Simulation summary

At the DFT (r2SCAN) level, ordered Rb0.5K0.5C (Pnma) shows a ⟨q_Bader⟩(Rb) of 0.81 e, a ⟨q_Bader⟩(K) of 0.80 e and a ⟨q_Bader⟩(C) of -0.81 e.
At the r2SCAN+U level, CaZn3V4O12 (P-1) shows a ⟨q_Bader⟩(Ca) of 1.61 e, a ⟨q_Bader⟩(Zn) of 1.38 e, a ⟨q_Bader⟩(V) of 2.22 e and a ⟨q_Bader⟩(O) of -1.22 e.